r2SCAN ΔSCF on r2SCAN+rVV10 geometries run on α-Al2O3 (0001) (hydroxylated, bridging OH: 15.3 nm⁻²), Cl atom (bonded to 2 Al; accepting an H bond from O) of intact adsorbed Al2Cl6, adsorbed at a surface density of 0.73 × 10¹⁴ per cm² (remark: its lab check passed, but had no case like this; partly dissociated, with a bond stretched by over 18%) finished: E_B(Cl 2p3/2) (adsorbate-free surface E_vac = 0, calibrated to one experimental line) = 203.19 eV
HSE06 ΔSCF on r2SCAN+rVV10 geometries run on HfO2(-111) (monoclinic, hydroxylated, 2.3 terminal OH nm⁻² + 2.3 bridging OH nm⁻²), Cl atom (bonded to Si, and to Hf of the surface; Cl-Si 2.30 Å, Cl-surface Hf 2.69 Å) of intact adsorbed SiMeCl3, adsorbed at a surface density of 0.76 × 10¹⁴ per cm² (remark: its lab check passed, but had no case like this; at best metastable, as a reacted form is lower) finished: E_B(Cl 2p3/2) (adsorbate-free surface E_vac = 0, calibrated to one experimental line) = 204.02 eV